First-principles data

DFT (PBEsol) predicts that a neutral In_As center (site 3 of 5) in In4Ga4P3As5 in #156 (48-atom cell) (remark: doubtful) has a total spin magnetic moment of the cell of 0.134 μB and a highest spin moment of any atom of 0.012 μB.
hybrid DFT (HSE06) gives Fe substituting for Mn in a sheet of Mn2CoO6 (1 in 8) a total spin magnetic moment of the cell of 27 μB and a highest spin moment of any atom of 2.929 μB.